First-principles data

When a tin-on-antimony substitution in hexagonal Hf4AlC2Sb (P-6m2, No. 187) (on 1 of 4 sublattice sites) is calculated with DFT-PBEsol, the DOS within ~0.4 eV of EF is 0.356 states/eV per atom. When a platinum-on-aluminum substitution in wurtzite aluminum nitride (on 1 of 36 sublattice sites) is calculated with DFT-PBEsol, the calculated largest Eg near the Fermi energy is 1.873 eV and the calculated electronic gap between occupied and empty levels is 0.379 eV. When undoped AlN (2H, P63mc) is measured, the band gap is 6.2 eV (direct). When the (110) face of tetragonal ordered NbW0.8Mo0.2 (P4/mmm, No. 123) (6.8 Å thin film) is calculated with DFT-PBEsol, the E_surf is 3.1 J m⁻². We ran DFT (r2SCAN) on a lanthanum-on-yttrium substitution in orthorhombic YRu2GeC (Cmcm, No. 63) (dopant: La, 16.7%) and found that its DOS within ~0.4 eV of EF is 0.580 states/eV per atom.